Calculated properties

Q: What does DFT (r2SCAN) give for diffusion of interstitial osmium in NbSi2 [P6222]?
A: The Q_B(Os, TS) from Bader charge analysis is -2.02 e, the μ(Os) at the transition state is 0 μ_B, the transition-state relaxation volume is 21.6 Å³, the closest Os-Si contact in the saddle-point configuration is 2.21 Å and the closest Os-Nb contact in the saddle-point configuration is 2.51 Å.

Task: estimate the HSE06 on r2SCAN geometries result for an O atom (bonded to 1 Ga and 2 Zn at 1.84 to 1.99 Å) in amorphous 2:1:2 indium-gallium-zinc oxide (defect-free, quenched sample 6) (remark: such values missed their lab check; a learned potential made the glass).
Answer: ¹⁷O quadrupole coupling C_Q (eQV_zz/h) 3.92 MHz

Q: What does DFT (r2SCAN) give for a Zn atom (bonded to 4 O; 3.36 Å from the defect) at interstitial H (charge -1; as H on metal; nearest metals Ga at 1.8 Å, In at 1.9 Å, Ga at 3.1 Å, Ga at 3.3 Å and Ga at 3.3 Å) in amorphous 1:3:2 indium-gallium-zinc oxide (remark: such values missed their lab check; a learned potential made the glass; usually not the lowest form at this charge; includes a lasting rearrangement of the glass)?
A: The C_Q(⁶⁷Zn) is 32.6 MHz and the EFG asymmetry parameter η is 0.59.

Q: What does DFT-PBEsol give for the band of the scissor of BH2 bonded to Si and Sn (one mode per cell) at the reacting site after the step BH3(g) → BH2* + H* (at the two atoms of one dimer (bare Si and bare Sn)) on clean, 2×1-reconstructed (001) face of silicon (2.4 nm² cell) (remark: not checked against measurements; the product may have lower forms; rough, from few k-points)?
A: The IR intensity per cell summed over both in-plane directions is 16 km/mol.

Q: What does DFT (r2SCAN) give for hydrogen interstitial (H_i) in amorphous In-Ge oxide with In:Ge = 5:1 (remark: a learned potential made the glass; not checked against measurements; the RPA puts such levels lower in energy)?
A: The standard deviation across defect sites of the +1/-1 thermodynamic transition level (non-hydride configurations excluded at charge -1) is 0.16 eV.

Q: What does r2SCAN+rVV10 give for a surface O atom (bonded to 2 Zr, and to Co of the adsorbate; level with the adsorbate-free surface's top heavy atom) beside reacted dicobalt hexacarbonyl tert-butylacetylene (rearranged) on bare monoclinic ZrO2(-111) (coverage 0.75 per nm²) (remark: other products may be lower)?
A: The d_min(O–Zr) is 2.06 Å, the d_max(O–Zr) is 2.08 Å and the O–Co(ads) bond length is 1.95 Å.

Task: estimate the LAK on r2SCAN geometries result for an O atom (bonded to 1 In, 1 Ga and 1 Zn; 2.48 Å from the defect) at an O vacancy holding one H (charge +1; as H on metal; the missing O was bonded to 2 In and 2 Zn; nearest metals Zn at 1.5 Å, In at 2.2 Å, In at 2.3 Å, Zn at 2.3 Å and Zn at 3.4 Å) in amorphous 3:1:1 indium-gallium-zinc oxide (remark: such values missed their lab check; a learned potential made the glass; the sign means little, as η is near 1).
Answer: ¹⁷O quadrupole coupling C_Q (eQV_zz/h) -2.81 MHz

Q: What does rev-vdW-DF2 give for Si in a subsurface interstitial site of stepped Rh(211) (1.4 Si atoms/nm², most stable site 2.15 to 4.3 Å deep) (remark: this method missed its lab check on pure metals; metastable, as a structure with a displaced host atom lies over 1 eV lower)?
A: The absorption energy (Si taken from solid Si, negative if exothermic) is 1.78 eV and the E_rel with respect to Si_ads is 4.01 eV.

Q: What does hybrid DFT (HSE06) give for a Ga dangling bond (backed by three N) with Zn in place of the Ga near the interface of Si3N4 on the polar faces of Al0.25Ga0.75N (0.6 Å into the Al0.25Ga0.75N from interface 1, the metal face, (0001), of Al0.25Ga0.75N against Si3N4) (remark: one site in one model)?
A: The net magnetic moment (spin only) in charge state 0 is 0.00 μ_B, the shortest bond length of the Zn atom, to N, charge state 0 is 1.958 Å and the atomic charge of Zn in the intrinsic atomic orbital basis, charge state 0 is 1.45 e.

Task: estimate the DFT (r2SCAN) result for the indium interstitial (In_i) in BN [F-43m] (in the lowest form on its migration path) (remark: not checked against measurements).
Answer: relaxation volume in charge state +1 with the Fermi level at the valence band maximum 27.0 Å³ and V_rel (q = +1, E_F = CBM) 27.6 Å³

Task: estimate the r2SCAN on HSE06 geometries result for Rh on Al's site in α-Al2O3 [R-3c] (charge +1, spin 1/2, about C1 symmetry, nucleus: O with 3 Al at 1.86 to 2.01 Å and 1 Rh at 1.95 Å, 1.95 Å from the atom with the most spin).
Answer: ¹⁷O NQCC -4.67 MHz and atomic spin population (Voronoi partitioning) 0.066 electrons

Task: estimate the hybrid DFT (HSE06) result for Si occupying one C site near the interface between (11-20)-oriented 4H-SiC and its SiO2 overlayer (3.8 Å into the 4H-SiC from interface 1, at a site bonded to 4 Si) (remark: one site in one model; this method missed its lab check).
Answer: effective correlation energy U for defect charge q = +1 0.46 eV

Task: estimate the RPBE//rev-vdW-DF2 result for the reaction CH2ICH* → CH2CH* + I* on W(110) (remark: the saddle is mainly another motion than the bond's breaking).
Answer: barrier height from the adsorbed reactant to the transition state 0.02 eV

Q: What does DFT (r2SCAN) give for an O atom (bonded to 3 In; 3.05 Å from the defect) at an O vacancy (charge 0; the missing O was bonded to 3 In; nearest metals In at 1.8 Å, In at 2.0 Å, In at 2.6 Å, In at 3.5 Å and In at 3.8 Å) in amorphous In2O3 (remark: not checked against measurements; a learned potential made the glass; the structure isn't a minimum in HSE06; with the core hole its sign may differ)?
A: The O 1s BE shift (initial state only) vs. mean O BE of the defect-free film is 0.18 eV and the O 1s BE shift (initial state only, same atom, defective minus pristine) is 0.02 eV.

Q: What does HSE06 on r2SCAN geometries give for the O atom (of those within 4 Å) whose 1s level changes most at interstitial H (charge -1) in amorphous In-Zn oxide (In:Zn = 1:5) (remark: such values missed their lab check; a learned potential made the glass; some sites aren't minima in HSE06; some sites include a lasting rearrangement of the glass; most sites probably have a lower form)?
A: The mean magnitude of the ¹⁷O quadrupolar coupling constant C_Q over 24 sites is 2.76 MHz, the lower end of the range of ¹⁷O C_Q magnitudes across 24 sites is 1.38 MHz, the max abs(C_Q) of ¹⁷O over 24 sites is 5.74 MHz, the site-to-site variation in the absolute ¹⁷O quadrupole coupling constant C_Q (1σ, 24 sites) is 1.02 MHz, the mean magnitude of the ¹⁷O quadrupolar coupling constant C_Q over the 3 sites coordinated by 1 In and 2 Zn is 2.99 MHz and the mean magnitude of the ¹⁷O quadrupolar coupling constant C_Q over the 8 sites coordinated by 1 In and 3 Zn is 2.68 MHz.

Task: estimate the DD-PBE0 on HSE06 geometries result for As on Si's site next to Ga on Si's site in α-quartz SiO2 [P3221] (charge -1, spin 1/2, about C1 symmetry, nucleus: Si with 4 O at 1.60 to 1.63 Å, 2.96 Å from the atom with the most spin) (remark: this charge is never the stable one; the isotropic part lacks core polarization).
Answer: ²⁹Si Fermi contact term 14.7 MHz and anisotropic part b of the silicon-29 hyperfine interaction (where A∥ = a + 2b) -0.54 MHz